crystal & system & theory & result \\
\hline
an isolated pair of neutral O and Ga atoms & lowest electronic state found & scalar-relativistic r2SCAN & energy of the highest occupied orbital at an internuclear distance of 0.125 Å -2.44 eV; energy of the highest occupied orbital at an internuclear distance of 0.15 Å -2.39 eV; energy of the highest occupied orbital at an internuclear distance of 0.2 Å -1.54 eV; energy of the highest occupied orbital at an internuclear distance of 0.25 Å -1.80 eV; energy of the highest occupied orbital at an internuclear distance of 0.3 Å -2.03 eV; energy of the highest occupied orbital at an internuclear distance of 0.35 Å -3.11 eV \\
pair of neutral Ta and W atoms in vacuum & lowest electronic state found & scalar-relativistic r2SCAN & energy of the highest occupied orbital at an internuclear distance of 1 Å -2.79 eV; energy of the highest occupied orbital at an internuclear distance of 1.1 Å -2.88 eV; energy of the highest occupied orbital at an internuclear distance of 1.2 Å -3.01 eV; energy of the highest occupied orbital at an internuclear distance of 1.3 Å -3.21 eV; energy of the highest occupied orbital at an internuclear distance of 1.4 Å -3.50 eV; energy of the highest occupied orbital at an internuclear distance of 1.5 Å -3.86 eV \\
an isolated pair of neutral N and Ir atoms & lowest electronic state found & scalar-relativistic r2SCAN & energy of the highest occupied orbital at an internuclear distance of 0.2 Å -5.52 eV; energy of the highest occupied orbital at an internuclear distance of 0.25 Å -5.50 eV; energy of the highest occupied orbital at an internuclear distance of 0.3 Å -5.12 eV; energy of the highest occupied orbital at an internuclear distance of 0.35 Å -4.71 eV; energy of the highest occupied orbital at an internuclear distance of 0.4 Å -4.50 eV; energy of the highest occupied orbital at an internuclear distance of 0.45 Å -4.36 eV \\
neutral Se atom interacting with a second neutral Se atom in vacuum & lowest electronic state found & scalar-relativistic r2SCAN & energy of the highest occupied orbital at an internuclear distance of 0.6 Å -3.51 eV; energy of the highest occupied orbital at an internuclear distance of 0.7 Å -3.06 eV; energy of the highest occupied orbital at an internuclear distance of 0.8 Å -3.08 eV; energy of the highest occupied orbital at an internuclear distance of 0.9 Å -3.16 eV; energy of the highest occupied orbital at an internuclear distance of 1 Å -3.27 eV; energy of the highest occupied orbital at an internuclear distance of 1.1 Å -3.41 eV \\